{"formula": "RhCoAl2", "sg": "Fm-3m", "case": "gallium incorporated on the cobalt sublattice (Ga_{Co}), 1 in every 8 substituted", "xc": "mBEEF", "remark": "doubtful: it includes the strain energy of another functional's geometry", "substitution energy [eV]": 2.42}
{"formula": "MnGaGe", "sg": "P4/nmm", "case": "chromium incorporated on the manganese sublattice (Cr_{Mn}), 1 in every 8 substituted", "xc": "PBEsol", "substitution energy [eV]": 0.17}
{"formula": "Ga4Al3As7", "sg": "P1", "case": "Pb substituting for Al (site 2 of 2), 1 in 6", "xc": "PBEsol", "substitution energy [eV]": 1.98}
{"formula": "Ba2LaTaO6", "sg": "R-3", "case": "lead incorporated on the tantalum sublattice (Pb_{Ta}), 1 in every 4 substituted", "xc": "HSE06", "remark": "doubtful: it includes the strain energy of another functional's geometry", "substitution energy [eV]": 10.45}
{"formula": "BaCa3Ir", "sg": "R-3m", "case": "cesium incorporated on the barium sublattice (Cs_{Ba}), 1 in every 7 substituted", "xc": "HSE06", "remark": "doubtful: it includes the strain energy of another functional's geometry", "substitution energy [eV]": 0.62}
{"formula": "VCr3", "sg": "P4/mmm", "case": "molybdenum incorporated on the vanadium sublattice (Mo_{V}), 1 in every 8 substituted", "xc": "HSE06", "substitution energy [eV]": 0.51}
{"formula": "Ti5Si4", "sg": "P41212", "case": "Ga substituting for Si (site 2 of 2), 1 in 16", "xc": "MACE-MPA-0 (machine-learned potential)", "substitution energy [eV]": 0.78}
{"formula": "Ag2MnI4", "sg": "P-42m", "case": "Ga substituting for Mn, 1 in 4", "xc": "rVV10", "substitution energy [eV]": 0.37}
{"formula": "MgCd2SSe2", "sg": "Cm", "case": "tellurium incorporated on the selenium sublattice (Te_{Se}) (site 4 of 4), 1 in every 12 substituted", "xc": "r2SCAN", "substitution energy [eV]": 0.73}
{"formula": "Ga6AlP2As5", "sg": "Cm", "case": "selenium incorporated on the phosphorus sublattice (Se_{P}) (next to 1 Al and 3 Ga), 1 in every 6 substituted", "xc": "PBEsol", "substitution energy [eV]": 0.60}
{"formula": "ZnAs2", "sg": "P21/c", "case": "Cd substituting for Zn (site 1 of 2), 1 in 16", "xc": "r2SCAN", "substitution energy [eV]": 0.53}
{"formula": "Mg3Pd4In2", "sg": "P-3m1", "case": "tin incorporated on the indium sublattice (Sn_{In}), 1 in every 8 substituted", "xc": "PBEsol", "substitution energy [eV]": -0.15}
{"formula": "wadsleyite (Mg2SiO4)", "case": "silver incorporated on the silicon sublattice (Ag_{Si}), 1 in every 8 substituted", "xc": "MACE-MPA-0 (machine-learned potential)", "substitution energy [eV]": 10.08}
{"formula": "Sc2Cu2Zn", "sg": "P4/mbm", "case": "silver incorporated on the zinc sublattice (Ag_{Zn}), 1 in every 6 substituted", "xc": "PBEsol", "substitution energy [eV]": 0.04}
{"formula": "1T-TiS2", "case": "bromine incorporated on the sulfur sublattice (Br_{S}), 1 in every 18 substituted", "xc": "optB88-vdW", "remark": "doubtful: it includes the strain energy of another functional's geometry", "substitution energy [eV]": -0.37}
{"formula": "MoN", "sg": "P63/mmc", "case": "arsenic incorporated on the molybdenum sublattice (As_{Mo}) (site 1 of 2), 1 in every 16 substituted", "xc": "PBEsol", "substitution energy [eV]": 3.47}
{"formula": "Ga4Al2PAs5", "sg": "R3", "case": "Ge substituting for P, 1 in 4", "xc": "vdW-DF3-opt1", "remark": "doubtful: it includes the strain energy of another functional's geometry", "substitution energy [eV]": 1.25}
{"formula": "TiMo3Si2C6", "sg": "P3m1", "case": "niobium incorporated on the titanium sublattice (Nb_{Ti}), 1 in every 4 substituted", "xc": "HSE06", "substitution energy [eV]": 0.89}
{"formula": "AlB2", "sg": "P6/mmm", "case": "manganese incorporated on the aluminum sublattice (Mn_{Al}), 1 in every 24 substituted", "xc": "LDA", "remark": "doubtful: it includes the strain energy of another functional's geometry", "substitution energy [eV]": -0.38}
{"formula": "InS", "sg": "Pnnm", "case": "iridium incorporated on the sulfur sublattice (Ir_{S}), 1 in every 16 substituted", "xc": "r2SCAN+rVV10+SOC", "substitution energy [eV]": 3.50}
{"formula": "Ga5AlAs5Sb", "sg": "Cm", "case": "sulfur incorporated on the antimony sublattice (S_{Sb}), 1 in every 4 substituted", "xc": "r2SCAN+SOC", "remark": "doubtful: it includes the strain energy of another functional's geometry", "substitution energy [eV]": -0.41}
{"formula": "Sc3AsTe", "sg": "P21/m", "case": "lanthanum incorporated on the scandium sublattice (La_{Sc}) (12-fold site), 1 in every 18 substituted", "xc": "optB88-vdW", "remark": "doubtful: it includes the strain energy of another functional's geometry", "substitution energy [eV]": -0.13}
{"formula": "Co2NiGa3", "sg": "P4/mmm", "case": "iron incorporated on the cobalt sublattice (Fe_{Co}), 1 in every 8 substituted", "xc": "PBEsol", "substitution energy [eV]": 0.28}
{"formula": "HfCo5", "sg": "F-43m", "case": "Ni substituting for Co (16-fold site), 1 in 20", "xc": "LDA", "remark": "doubtful: it includes the strain energy of another functional's geometry", "substitution energy [eV]": -0.09}